Calculated properties

## NiV3O8 in P1, no. 1
r2SCAN+U results
mean on-site force constant Φii of Ni: 214 N/m
mean on-site force constant Φii of V: 476 N/m
mean on-site force constant Φii of O: 238 N/m

## AgAlGeSe4 in I-4, no. 82
r2SCAN+rVV10 results
mean on-site force constant Φii of Ag: 53 N/m
mean on-site force constant Φii of Al: 166 N/m
mean on-site force constant Φii of Ge: 213 N/m
mean on-site force constant Φii of Se: 132 N/m

## MgCdZn2Se4 in I-42m, no. 121
r2SCAN+rVV10 results
mean on-site force constant Φii of Mg: 106 N/m
mean on-site force constant Φii of Cd: 97 N/m
mean on-site force constant Φii of Zn: 94 N/m
mean on-site force constant Φii of Se: 129 N/m

## RbEu2F8 in C2/m, no. 12
DFT (r2SCAN) results
mean on-site force constant Φii of Rb: 36 N/m
mean on-site force constant Φii of Eu: 251 N/m
mean on-site force constant Φii of F: 81 N/m

## KGaP4O12 in C2/m
DFT (r2SCAN) results
mean on-site force constant Φii of K: 30 N/m
mean on-site force constant Φii of Ga: 293 N/m
mean on-site force constant Φii of P: 1044 N/m
mean on-site force constant Φii of O: 400 N/m

## Rb2ThSi3O9 in P6_3/m, no. 176
DFT (r2SCAN) results
mean on-site force constant Φii of Rb: 27 N/m
mean on-site force constant Φii of Th: 345 N/m
mean on-site force constant Φii of Si: 748 N/m
mean on-site force constant Φii of O: 305 N/m

## GaSnO(BO3) in Pnma, no. 62
DFT (r2SCAN) results
mean on-site force constant Φii of Ga: 292 N/m
mean on-site force constant Φii of Sn: 163 N/m
mean on-site force constant Φii of B: 608 N/m
mean on-site force constant Φii of O: 309 N/m

## Ba4O3 in P-43m, no. 215
r2SCAN+rVV10 results
mean on-site force constant Φii of Ba: 88 N/m
mean on-site force constant Φii of O: 68 N/m

## AgCoPdO4 in Imma, no. 74
r2SCAN+U results
mean on-site force constant Φii of Ag: 102 N/m
mean on-site force constant Φii of Co: 461 N/m
mean on-site force constant Φii of Pd: 521 N/m
mean on-site force constant Φii of O: 243 N/m

## Bi10Mo3O24 in C2, no. 5
DFT (r2SCAN) results
mean on-site force constant Φii of Bi: 199 N/m
mean on-site force constant Φii of Mo: 884 N/m
mean on-site force constant Φii of O: 185 N/m

## Sc3Ni4Si4 in Immm, no. 71
DFT (r2SCAN) results
mean on-site force constant Φii of Sc: 146 N/m
mean on-site force constant Φii of Ni: 143 N/m
mean on-site force constant Φii of Si: 181 N/m

## RhSnSbO6 in P4_2nm, no. 102
DFT (r2SCAN) results
mean on-site force constant Φii of Rh: 516 N/m
mean on-site force constant Φii of Sn: 421 N/m
mean on-site force constant Φii of Sb: 533 N/m
mean on-site force constant Φii of O: 260 N/m

## Cu6GeMoS8 in P6_3mc, no. 186
DFT (r2SCAN) results
mean on-site force constant Φii of Cu: 81 N/m
mean on-site force constant Φii of Ge: 225 N/m
mean on-site force constant Φii of Mo: 443 N/m
mean on-site force constant Φii of S: 163 N/m

## Y6CrSi2S14 in P1, no. 1
DFT (r2SCAN) results
mean on-site force constant Φii of Y: 115 N/m
mean on-site force constant Φii of Cr: 114 N/m
mean on-site force constant Φii of Si: 314 N/m
mean on-site force constant Φii of S: 135 N/m

## CuNb3O8 in P2_1/c, no. 14
DFT (r2SCAN) results
mean on-site force constant Φii of Cu: 52 N/m
mean on-site force constant Φii of Nb: 455 N/m
mean on-site force constant Φii of O: 205 N/m

## BaZnOSe in Cmcm, no. 63
DFT (r2SCAN) results
mean on-site force constant Φii of Ba: 76 N/m
mean on-site force constant Φii of Zn: 138 N/m
mean on-site force constant Φii of O: 116 N/m
mean on-site force constant Φii of Se: 106 N/m

## CuMg2O3 in C2/m, no. 12
DFT (r2SCAN) results
mean on-site force constant Φii of Cu: 191 N/m
mean on-site force constant Φii of Mg: 182 N/m
mean on-site force constant Φii of O: 183 N/m

## BaCu2V2O8 in I-42d
DFT (r2SCAN) results
mean on-site force constant Φii of Ba: 89 N/m
mean on-site force constant Φii of Cu: 202 N/m
mean on-site force constant Φii of V: 754 N/m
mean on-site force constant Φii of O: 231 N/m

## MnOF in P41212
r2SCAN+U results
mean on-site force constant Φii of Mn: 301 N/m
mean on-site force constant Φii of O: 202 N/m
mean on-site force constant Φii of F: 118 N/m

## C2H6KN4O4P in Fdd2, no. 43
r2SCAN+rVV10 results
mean on-site force constant Φii of K: 30 N/m
mean on-site force constant Φii of C: 928 N/m
mean on-site force constant Φii of P: 992 N/m
mean on-site force constant Φii of O: 387 N/m
mean on-site force constant Φii of N: 794 N/m
mean on-site force constant Φii of H: 260 N/m

## BaDy2MnO5 in Pnma, no. 62
r2SCAN+U results
mean on-site force constant Φii of Ba: 86 N/m
mean on-site force constant Φii of Dy: 240 N/m
mean on-site force constant Φii of Mn: 205 N/m
mean on-site force constant Φii of O: 143 N/m

## La2TiO5 in Pnma, no. 62
DFT (r2SCAN) results
mean on-site force constant Φii of La: 195 N/m
mean on-site force constant Φii of Ti: 452 N/m
mean on-site force constant Φii of O: 167 N/m

## HfZr2C3 in P-3m1, no. 164
DFT (r2SCAN) results
mean on-site force constant Φii of Hf: 279 N/m
mean on-site force constant Φii of Zr: 280 N/m
mean on-site force constant Φii of C: 210 N/m

## Cr6GaAl in Pm-3, no. 200
DFT (r2SCAN) results
mean on-site force constant Φii of Cr: 117 N/m
mean on-site force constant Φii of Ga: 133 N/m
mean on-site force constant Φii of Al: 146 N/m